Simulation summary

compound & symmetry & system & functional & remark & result \\
\hline
Ba$_{2}$FeTaO$_{6}$ & P4/mmm & under uniaxial strain of +2.4% in the [100] direction, other dimensions fixed & DFT (PBE) & not the ground state & mean nearest-neighbour distance 2.173 Å; min. Ba–1NN distance 2.805 Å; distance from Ba to its farthest first-shell neighbor 3.106 Å \\
Ti$_{2}$CrMoAl$_{12}$ & P4/mmm & under uniaxial strain of +2.25% in the [100] direction, other dimensions fixed & DFT (PBEsol) & - & mean nearest-neighbour distance 2.710 Å; min. Mo–1NN distance 2.710 Å; distance from Mo to its farthest first-shell neighbor 2.873 Å \\
Mn$_{3}$PtF$_{8}$ & P$\bar{4}$2m & at the lattice parameters of Mn$_{3}$NiF$_{8}$ & DFT (PBEsol) & - & mean nearest-neighbour distance 2.215 Å; mean bond length between the Pt site and its 4 nearest neighbours 2.301 Å \\
InAgCs2Cl6 double perovskite & No. 225 & +4.5% biaxial strain in the (001) plane, other dimensions held & DFT (PBEsol) & - & mean nearest-neighbour distance 2.785 Å; min. Cs–1NN distance 3.759 Å; distance from Cs to its farthest first-shell neighbor 3.837 Å \\